Computed values

formula & system & functional & remark & vertical emission energy if radiative (electron capture at charge +3) [eV] & vertical photoionization energy (electron release from charge +2) [eV] & vertical emission energy if radiative (hole capture at charge +2) [eV] & vertical photoionization energy (hole release from charge +3) [eV] \\
\hline
β-Si$_3$N$_4$ & $\mathrm{Ge_{N}}$, on the N site with 3 Si neighbours at a mean 1.74 Å, net spin 0 μB at charge +3 and 1 μB at charge +2, in a metastable form at charge +2 & HISS & it has rearranged away from the named sites; one charge is never the lowest (negative U); such values missed their lab check & 3.68 & 6.35 & 0.28 & 2.94 \\